Computed values

(112̄0) Zn₅Se₂Te₃ surface (R3m), 4.2-Å-thick slab
functional: PET-MAD-S 1.6+D3(BJ) (machine-learned potential)
γ_surf: 0.41 J/m²

CdTeMoO₆ (P4̄2₁m), 2D slab, 2 monolayers
functional: r2SCAN+D3(BJ)
electron band mass: 1.10 m_0

rock-salt LaS (Fm-3m)
functional: PBEsol
lattice parameter a: 5.806 Å
observed: a = 5.84 Å (rock-salt)

HfZrTiN₃ (C2), B substitutional on N (site 2 of 3), 1 of 15 replaced
functional: PBEsol
substitution energy E_sub: 2.49 eV

La₂Ir₂I (P6₃/mmc), neutral I vacancy defect, cell size N_atoms = 30
functional: PBE
DOS near E_F (about ±0.4 eV): 0.719 states/eV per atom

Ag, (001) film, about 8 Å thick, with Co for the outermost Ag
functional: PBE
DOS near E_F (about ±0.2 eV): 1.573 states/eV per atom
spin polarisation near the Fermi level: -82.92 %
maximum site-projected spin moment: 2.014 μB

GeSb₂SeTe₃, neutral Ge vacancy defect in a sheet, cell size N_atoms = 28
functional: PBE
remark: doubtful
WF: 5.79 eV

Zn₂Al₃CrS₈ (R3̄m)
functional: PET-OMat-S (machine-learned potential)
ΔH_f: -0.96 eV atom⁻¹